Calculated properties

ordered PdSi0.5Ge0.5 (#26)
functional: DFT (r2SCAN)
density of states within about 0.4 eV of the Fermi energy: 0.252 states/eV per atom

A15 Nb3Ge (Pm-3n), Bi substituting for Ge, 1 in 8
functional: DFT (PBE)
remark: doubtful
density of states within about 0.4 eV of the Fermi energy: 0.982 states/eV per atom

TiMoS4 (#187), neutral molybdenum antisite on the titanium site (Mo(Ti)), 24-atom cell
functional: DFT-LDA
density of states within about 0.4 eV of the Fermi energy: 0.344 states/eV per atom

SrCd2PSb (#156)
functional: BLYP
density of states within about 0.4 eV of the Fermi energy: 0.041 states/eV per atom

Ca3Cu2O4Cl2 (I4/mmm)
functional: DFT (PBE)
remark: doubtful
density of states within about 0.4 eV of the Fermi energy: 0.146 states/eV per atom

BaSr2Hg3 (P-3m1)
functional: DFT (PBEsol)
density of states within about 0.4 eV of the Fermi energy: 0.673 states/eV per atom
Drude plasma energy ħω_p averaged over directions: 4.257 eV
in-plane Drude plasma frequency: 4.210 eV
c-axis Drude plasma frequency: 4.350 eV
product of resistivity and electron mean free path, averaged over directions: 17.11 10⁻¹⁶ Ω m²
ρλ perpendicular to the c-axis: 17.61 10⁻¹⁶ Ω m²

Co3Ni2Si10 (#12)
functional: DFT (r2SCAN)
density of states within about 0.4 eV of the Fermi energy: 0.197 states/eV per atom

NbMoPd2Si2 (#31)
functional: DFT (PBE)
density of states within about 0.4 eV of the Fermi energy: 0.577 states/eV per atom

Hf2CSn MAX phase (#194), neutral oxygen interstitial defect (O(i)), 32-atom cell
functional: PW91
density of states within about 0.4 eV of the Fermi energy: 0.347 states/eV per atom

GeSi6C (Pm), Sb substituting for Ge, 1 in 4
functional: GFN1-xTB (tight binding)
density of states within about 0.4 eV of the Fermi energy: 0.160 states/eV per atom

MgSi2 (#166), neutral interstitial magnesium (Mg(i)), 48-atom cell
functional: DFT (PBEsol)
remark: doubtful
density of states within about 0.4 eV of the Fermi energy: 0.241 states/eV per atom

MnSb (#194), substitutional nickel on the manganese site (Ni(Mn)), 1 in 16
functional: DFT (PBE)
density of states within about 0.4 eV of the Fermi energy: 0.796 states/eV per atom
spin polarisation in the vicinity of the Fermi level: -29.36 %
total spin magnetic moment of the cell: 41.35 μB
maximum spin magnetic moment on a single atom: 2.858 μB

CaBe2Ge2-type LaNi2As2, substitutional silicon on the arsenic site (Si(As)) (5-fold site), 25% Si
functional: AM05
density of states within about 0.4 eV of the Fermi energy: 0.502 states/eV per atom

Heusler MnCo2Si, substitutional iron on the cobalt site (Fe(Co)), 25% Fe
functional: DFT (PBE)
density of states within about 0.4 eV of the Fermi energy: 0.469 states/eV per atom
spin polarisation in the vicinity of the Fermi level: 80.24 %
total spin magnetic moment of the cell: 9 μB
maximum spin magnetic moment on a single atom: 2.637 μB

RbBi2 (#227)
functional: DFT (r2SCAN)
remark: doubtful
density of states within about 0.4 eV of the Fermi energy: 0.552 states/eV per atom

MgCu5S6 (#8), substitutional aluminum on the copper site (Al(Cu)) (site 1 of 5), 6.67% Al
functional: DFT (r2SCAN)
density of states within about 0.4 eV of the Fermi energy: 0.700 states/eV per atom

PdS2 (#61)
functional: DFT-LDA
density of states within about 0.4 eV of the Fermi energy: 0.216 states/eV per atom

ordered Sn0.375Si0.625 (#156), substitutional boron on the silicon site (B(Si)) (site 3 of 5), 1 in 20
functional: DFT (PBEsol)
density of states within about 0.4 eV of the Fermi energy: 0.100 states/eV per atom

skutterudite LaRu4P12, substitutional iridium on the ruthenium site (Ir(Ru)), 1 in 8
functional: vdW-DF-C09
density of states within about 0.4 eV of the Fermi energy: 0.186 states/eV per atom

TaNb3PN3 (Pm), neutral P-on-N antisite (site 1 of 3), 32-atom cell
functional: DFT (PBEsol)
remark: doubtful: the average over energy may be far from the value at the Fermi level itself, and can even change the other way
density of states within about 0.4 eV of the Fermi energy: 0.155 states/eV per atom

Co9S8 (#139), substitutional copper on the cobalt site (Cu(Co)) (6-fold site), 1 in 18
functional: DFT (PBEsol)
density of states within about 0.4 eV of the Fermi energy: 0.493 states/eV per atom

ordered GaAs0.5Sb0.5 (#156), substitutional sulfur on the arsenic site (S(As)), 11.1% S
functional: r2SCAN+D3(BJ)
density of states within about 0.4 eV of the Fermi energy: 0.148 states/eV per atom

AgPb (Pm-3m), neutral Ag vacancy, 32-atom cell
functional: LAK
density of states within about 0.4 eV of the Fermi energy: 0.380 states/eV per atom

Pt3PdSi4 (#6)
functional: DFT (PBE)
density of states within about 0.4 eV of the Fermi energy: 0.271 states/eV per atom